Computed values

r2SCAN+rVV10 run on germanium dangling bond back-bonded to three germanium atoms near the interface of SiO2 with Ge(001), 0.7 Å into the Ge from interface 1, total charge 0, reaction: Ge• + NH3 → Ge-NH2 + H (remark: one path at one site in one model; the released atom ends up bonded, not free; the bonds that change differ from those named; the end differs between HSE06 and r2SCAN; not checked against measurements) finished: final-state energy on the reaction path, measured from the unreacted neutral dangling bond and isolated NH3 = 0.46 eV